First-principles data

We ran rev-vdW-DF2 on CH3CHCHN(CH3)CH3 adsorbed on Ni/Si-terminated NiSi(010) (axes b < a < c) and found that its shortest bond from adsorbate C to surface Si is 1.96 Å, its shortest bond from adsorbate N to surface Ni is 2.09 Å, its longest C-C bond length within the adsorbate is 1.54 Å and its longest C-N bond length within the adsorbate is 1.52 Å.